{"formula": "VZr₂Se₃S₃", "sg": "P1", "xc": "r²SCAN", "remark": "doubtful: it includes the strain energy of another functional's geometry", "heat of formation [eV per atom]": -1.39}
{"formula": "AlCoRhNi", "sg": "Pmmm", "xc": "LDA", "remark": "doubtful: it includes the strain energy of another functional's geometry", "heat of formation [eV per atom]": -0.36}
{"formula": "GeSnSSe", "sg": "Cm", "xc": "r²SCAN", "remark": "doubtful: it includes the strain energy of another functional's geometry", "heat of formation [eV per atom]": -0.31}
{"formula": "AuRhIn2", "sg": "P4/mmm", "xc": "PBEsol", "heat of formation [eV per atom]": -0.22}
{"formula": "LaW₂Si₂C", "sg": "P4/mmm", "xc": "rVV10", "heat of formation [eV per atom]": -0.33}
{"formula": "Ag₄Al", "sg": "Immm", "xc": "PBEsol", "heat of formation [eV per atom]": -0.06}
{"formula": "TiRuRhSn", "sg": "F-43m", "xc": "revTPSS", "heat of formation [eV per atom]": -0.67}
{"formula": "In3AlP2Sb2", "sg": "Pmm2", "xc": "vdW-DF-C09", "heat of formation [eV per atom]": -0.12}
{"formula": "TlGaCl₃F₃", "sg": "P1", "xc": "r²SCAN+D3(BJ)-ATM", "remark": "doubtful: it includes the strain energy of another functional's geometry", "heat of formation [eV per atom]": -1.72}
{"formula": "TiZn2Ga", "sg": "P4/mmm", "xc": "SCAN", "remark": "doubtful: it includes the strain energy of another functional's geometry", "heat of formation [eV per atom]": -0.41}
{"formula": "KAg₃HfSe₄", "sg": "P4̄3m", "xc": "PBEsol", "heat of formation [eV per atom]": -0.69}
{"formula": "HfMo₄", "sg": "R3̄m", "xc": "PET-OMat-S (machine-learned potential)", "heat of formation [eV per atom]": -0.06}
{"formula": "NiAgIn", "sg": "Imma", "xc": "SevenNet-0 (machine-learned potential)", "heat of formation [eV per atom]": 0.00}
{"formula": "vacancy-ordered double perovskite Cs2HfBr6", "sg": "Fm-3m", "xc": "r²SCAN", "heat of formation [eV per atom]": -2.05, "expt.": "formation enthalpy -1793 kJ/mol (298 K)"}
{"formula": "Hg₂SnSiAs₄", "sg": "I4̄", "xc": "HSE06", "heat of formation [eV per atom]": -0.07}
{"formula": "AgBiO₃ (silver bismuthate)", "sg": "C2/m", "xc": "r²SCAN", "heat of formation [eV per atom]": -0.66}
{"formula": "Y₂ScRh₃Ni₆", "sg": "C2/m", "xc": "PET-OMat-S (machine-learned potential)", "heat of formation [eV per atom]": -0.36}
{"formula": "HfNi₂Si₃", "sg": "P4̄m2", "xc": "SevenNet-l3i5 (machine-learned potential)", "heat of formation [eV per atom]": -0.54}
{"formula": "TiHf₃B₄", "sg": "Pmm2", "xc": "r²SCAN", "heat of formation [eV per atom]": -0.79}
{"formula": "Na₂ZnHfSeS₃", "sg": "Cm", "xc": "PET-OMAD-S (machine-learned potential)", "heat of formation [eV per atom]": -1.09}
{"formula": "Na₄CuI₅", "sg": "Immm", "xc": "SCAN", "remark": "doubtful: it includes the strain energy of another functional's geometry", "heat of formation [eV per atom]": -1.25}
{"formula": "InAlMo2O8", "sg": "P-3m1", "xc": "SCAN", "heat of formation [eV per atom]": -2.27}
{"formula": "Ni₃Si (trinickel silicide)", "sg": "Pm3̄m", "xc": "AM05", "heat of formation [eV per atom]": -0.56, "expt.": "formation enthalpy -35.5 kcal/mol (β', cubic)"}
{"formula": "SbGa₃Se₄Te₂", "sg": "Cm", "xc": "optB86b-vdW", "remark": "doubtful: it includes the strain energy of another functional's geometry", "heat of formation [eV per atom]": -0.32}
{"formula": "MnInAl", "sg": "P4₂/mmc", "xc": "r²SCAN", "remark": "not the ground state; doubtful", "heat of formation [eV per atom]": -0.02}
{"formula": "Zr₂Pd₃Si", "sg": "R3̄m", "xc": "LDA", "remark": "doubtful: it includes the strain energy of another functional's geometry", "heat of formation [eV per atom]": -0.71}
{"formula": "YOI (yttrium oxide iodide)", "sg": "R3̄m", "xc": "MACE-MPA-0+D3(BJ) (machine-learned potential)", "heat of formation [eV per atom]": -2.97}
{"formula": "CaCu₂GaGe", "sg": "I4mm", "xc": "optB86b-vdW", "heat of formation [eV per atom]": -0.37}
{"formula": "SrAgIn₂Ge", "sg": "I4mm", "xc": "rev-vdW-DF2", "heat of formation [eV per atom]": -0.37}
{"formula": "In2GaAl2P5", "sg": "I-4m2", "xc": "r²SCAN+D3(BJ)-ATM", "remark": "doubtful: it includes the strain energy of another functional's geometry", "heat of formation [eV per atom]": -0.52}
{"formula": "MgYScHfO₆", "sg": "R3", "xc": "HSE06", "heat of formation [eV per atom]": -3.46}
{"formula": "Sc4HfZrN4", "sg": "C2/m", "xc": "r²SCAN", "heat of formation [eV per atom]": -1.69}